{"formula": "Cd₃HgS₃Te", "sg": "P3m1", "xc": "Stillinger-Weber (force field)", "bulk modulus B [GPa]": 57}
{"formula": "MgZnIn4O8", "sg": "R3m", "xc": "PET-MAD-S 1.6 (machine-learned potential)", "bulk modulus B [GPa]": 156}
{"formula": "GaB₃PAs₃", "sg": "Cm", "xc": "GFN1-xTB (tight binding)", "bulk modulus B [GPa]": 118}
{"formula": "Li₃SbSe₂S₂", "sg": "Fmm2", "xc": "DFT-PBEsol", "bulk modulus B [GPa]": 28}